Simulation summary

At the PBEsol+DMFT at 600 K with a fixed double counting, paramagnetic level, Mg2Rh5BeB2 [P4/mbm] shows a band gap of the paramagnetic state from DMFT of 0.0 eV, a ratio of the DMFT effective mass to the band mass of 1.11, a DMFT electronic specific heat coefficient per formula unit of 7.3 mJ/(mol K²), a DMFT instantaneous local magnetic moment of 1.154 μ_B and a DMFT local moment m_loc on long timescales of 0.02 μ_B.
At the PBEsol+DMFT at 600 K with a fixed double counting, paramagnetic level, Sr6Ni [Cmcm] (double counting: fixed, bands: pbesol, kelvin: 600) shows a band gap of the paramagnetic state from DMFT of 0.0 eV, a ratio of the DMFT effective mass to the band mass of 1.07, a DMFT electronic specific heat coefficient per formula unit of 18.7 mJ/(mol K²), a maximum persistent local magnetic moment along one axis in the paramagnetic state (DMFT) of 0.10 μ_B and a largest equal-time local moment ⟨m_z²⟩^(1/2) from dynamical mean-field theory (DMFT) of 0.90 μ_B.
At the PBEsol+DMFT at 600 K with a fixed double counting, paramagnetic level, Hf4Ni3As8 [P-4m2] shows a band gap of the paramagnetic state from DMFT of 0.0 eV, a ratio of the DMFT effective mass to the band mass of 1.08, a DMFT electronic specific heat coefficient per formula unit of 9.5 mJ/(mol K²), a largest equal-time local moment ⟨m_z²⟩^(1/2) from dynamical mean-field theory (DMFT) of 0.97 μ_B and a maximum persistent local magnetic moment along one axis in the paramagnetic state (DMFT) of 0.04 μ_B.
At the r²SCAN+DMFT at 600 K with a fixed double counting, paramagnetic level, B2 MnNi [Pm-3m] shows a band gap of the paramagnetic state from DMFT of 0.0 eV, a largest equal-time local moment ⟨m_z²⟩^(1/2) from dynamical mean-field theory (DMFT) of 3.71 μ_B and a maximum persistent local magnetic moment along one axis in the paramagnetic state (DMFT) of 3.56 μ_B. In the lab, MnNi (L1_0, P4/mmm) shows a band gap of 0 eV (a metal, no gap).